| Crystal | Case | Functional | Remark | Result |
|---|---|---|---|---|
| the gas-phase dissociation CF2BrI⁻ → CF2Br⁻ + I | - | ωB97M-V//ωB97X-D3(BJ) | not checked against measurements | 0 K dissociation energy 1.19 eV |
| adsorbed NH2 on a bare β-Si3N4 (0001) surface | coverage 0.67 per nm², intact | r2SCAN+rVV10 | the surface is metastable, as it has a lower form | total Bader charge summed over the adsorbate atoms, net of nuclear charge -0.77 e; change in vacuum level on adsorption 0.01 eV; absolute value of the Hirshfeld magnetic moment on the adsorbate 0.01 μB |